First-principles data

Task: estimate the harmonic transition-state theory on RPBE//rev-vdW-DF2 result for the dissociation step *CCCH(O)O → *HCOO + *C2 on the (100) facet of Ir.
Answer: log10 k_fwd (s⁻¹) at 200 °C 12.8, log10 k_fwd (s⁻¹) at 300 °C 13.0, log10 k_fwd (s⁻¹) at 400 °C 13.1 and log₁₀(k_−1/s⁻¹), reverse step, per site with θ = 1 for each reacting adsorbate, T = 300 °C 1.9